First-principles data

Formula & Symmetry & Case & Method & Remark & Surface formation energy [J m⁻²] \\
\hline
(0 1 0)-oriented MgCaSi surface & Pnma, #62 & 6.6 Å thick & PET-OMAD-S (machine-learned potential) & - & 1.05 \\
(11-20)-oriented VGaC2 surface & R3m, #160 & 6.6 Å thick & PET-OMat-S (machine-learned potential) & - & 1.67 \\
HfSnS4 & Imma & (110) surface, 5.2 Å film & LDA & doubtful: it includes the strain energy of another functional's geometry & 0.59 \\
(1 0 0)-oriented TaGaSr2O6 surface & I4/m, #87 & 11.1 Å thick & PBE & doubtful: it includes the strain energy of another functional's geometry & 1.13 \\
(1 0 0)-oriented TiZrO4 surface & Pmn2_1, #31 & 7.8 Å thick & rigid-ion Morse (force field) & - & 0.90 \\
(11-20)-oriented TaLi2SbO6 surface & R-3, #148 & 7.8 Å thick & PBE & - & 1.29 \\
(1 1 0)-oriented CuNiO4 surface & Imma, #74 & 6.0 Å thick & PBEsol & - & 0.87 \\
(1 0 0)-oriented AlIn4P5 surface & I-4, #82 & 18.5 Å thick & PET-OMAD-S (machine-learned potential) & - & 0.99 \\